DFT results

## gas-phase reaction TiCp2(OtBu)2 → TiCp2(OH)(OtBu) + Me2C=CH2
PBE0-D3(BJ) results
remark: not checked against measurements
one-step activation enthalpy at 298 K: 228.9 kJ/mol
ΔS‡ (298 K, 1 bar), one step: 9 J/(mol K)

## gas-phase reaction MoOF4 + SiF(OSiH3)3 → Mo(OSi(OSiH3)3)F5, second reactant: a molecular model of a fluoride; surface modeled: silica
r2SCAN-D4//ωB97X-D3(BJ) (ωB97X-V for some structures) results
remark: not checked against measurements
singlet TS enthalpy relative to isolated reactants (T = 298 K): 100.2 kJ/mol

## the gas-phase reaction Mo((CH3)3CN)2Cl2 → Mo((CH3)3CN)(NH)Cl2 + CH3C(CH2)CH3
RPBE//PBE0-D3(BJ) results
remark: the same calculation in ωB97M-V missed its lab check on main-group barriers
ΔH‡(298 K), single step: 209.0 kJ/mol

## gas-phase reaction TeH(tBu) → TeH2 + Me2C=CH2
CCSD(T)//PBE0-D3(BJ) results
remark: not checked against measurements; a large T1 diagnostic
one-step activation enthalpy at 298 K: 192.0 kJ/mol

## gas-phase reaction Se(iPr)2 → SeH(iPr) + propene
ωB97M-V//PBE0-D3(BJ) in PySCF results
remark: not checked against measurements
one-step activation enthalpy at 298 K: 257.9 kJ/mol

## gas-phase reaction V(NiPr2)4 → V(NHiPr)(NiPr2)3 + propene
ωB97M(2)//PBE0-D3(BJ) results
remark: not checked against measurements
one-step activation enthalpy at 298 K: 296.7 kJ/mol

## gas-phase reaction Nb(CH3)3Cl2 → Nb(CH2)(CH3)Cl2 + CH4
r2SCAN-D4//PBE0-D3(BJ) results
remark: the same calculation in ωB97M-V missed its lab check on main-group barriers
ΔH‡(298 K), single step: 140.4 kJ/mol

## gas-phase reaction CoCp(CO)2 + Si(NH2)4 → Co(NHSi(NH2)3)(CO)2 + CpH, second reactant: a molecular model of an amino group; surface modeled: silicon nitride
ωB97M-V//ωB97X-D3(BJ) results
remark: not checked against measurements; another of the model's groups binds in the highest saddle, which may lie too low
singlet TS enthalpy relative to isolated reactants (T = 298 K): 138.0 kJ/mol

## the gas-phase reaction Al(C2H5)2(acac) → AlH(C2H5)(acac) + C2H4, acac: acetylacetonate
ωB97M-V//PBE0-D3(BJ) results
remark: this method missed its lab check on main-group barriers
ΔH‡(298 K), single step: 224.5 kJ/mol

## gas-phase reaction cyclo[CH(SiH3)CHCHCHCH] → CpH + SiH2
CCSD(T)//PBE0-D3(BJ) results
remark: the same calculation in ωB97M-V missed its lab check on main-group barriers
ΔH‡(298 K), single step: 281.9 kJ/mol

## O-transfer channel of the gas-phase WO₂Cl₂ + CO reaction leading to WOCl₂ + CO₂
ωB97M-V//ωB97X-D3(BJ) results
remark: this method missed its lab check on activation energies; strong spin-orbit coupling is left out
enthalpic barrier at 298 K from infinitely separated reactants along the triplet reaction path: 295.0 kJ/mol

## gas-phase reaction SbH2Ph → SbH + C6H6
ωB97M-V//PBE0-D3(BJ) results
remark: not checked against measurements; the products need a change of spin
one-step activation enthalpy at 298 K: 153.1 kJ/mol
ΔG^‡ for one step at 298 K, 1 bar: 157 kJ/mol
ΔG^‡ for one step at 500 K, 1 bar: 159 kJ/mol
ΔG^‡ for one step at 700 K, 1 bar: 162 kJ/mol

## gas-phase abstraction Ir(EtCp)(cod) + OH → Ir(cyclo[C(CHCH3)CHCHCHCH])(cod) + H2O, cod: 1,5-cyclooctadiene
r2SCAN-D4//ωB97X-D3(BJ) results
remark: the same calculation in ωB97M-V missed its lab check on activation energies
activation enthalpy at 298 K relative to the separated reactants on the doublet surface: -48.2 kJ/mol

## gas-phase H₂ activation by Ir(acac)(CO)₂ via oxidative addition to form IrH₂(acac)(CO)₂, acac: acetylacetonate
PW6B95-D3(BJ)//ωB97X-D3(BJ) results
remark: the same calculation in ωB97M-V missed its lab check on activation energies
singlet TS enthalpy relative to isolated reactants (T = 298 K): 109.4 kJ/mol

## gas-phase oxidative addition of CH₄ to W(CO)₅ to form WH(CH₃)(CO)₅
r2SCAN-D4//ωB97X-D3(BJ) results
remark: the same calculation in ωB97M-V missed its lab check on activation energies
singlet TS enthalpy relative to isolated reactants (T = 298 K): 82.3 kJ/mol

## gas-phase reaction Al(CH3)3 + Si(NH2)4 → Al(NHSi(NH2)3)(CH3)2 + CH4, second reactant: a molecular model of an amino group; surface modeled: silicon nitride
r2SCAN-D4//ωB97X-D3(BJ) results
remark: not checked against measurements
singlet TS enthalpy relative to isolated reactants (T = 298 K): -8.2 kJ/mol